a free-standing (011) film of 8 cation layers cut from polar orthorhombic (Pca21) ZrO2, polar axis c, with 2 × (F⁻ added on the positive face and O replaced by F on the negative face) per 38 Å² cell; r2SCAN+rVV10 (remark: not checked against measurements; it may have no barrier to the lower form; only metastable); effective coordination number (ECoN) of cation layer 1 from the positive polar face 5.5; effective coordination number (ECoN) of cation layer 2 from the positive polar face 6.7; effective coordination number (ECoN) of cation layer 3 from the positive polar face 6.6; effective coordination number (ECoN) of cation layer 4 from the positive polar face 6.9; effective coordination number (ECoN) of cation layer 5 from the positive polar face 6.9; effective coordination number (ECoN) of cation layer 6 from the positive polar face 6.7
a free-standing (-111) film of 5 cation layers cut from monoclinic (P21/c) HfO2, bare; r2SCAN+rVV10 (remark: not checked against measurements); mean effective coordination number CN_eff for cation plane 1 from the top surface and its counterpart from the bottom surface 5.8; mean effective coordination number CN_eff for cation plane 2 from the top surface and its counterpart from the bottom surface 6.8; mean effective coordination number CN_eff for cation plane 3 from the top surface and its counterpart from the bottom surface 6.7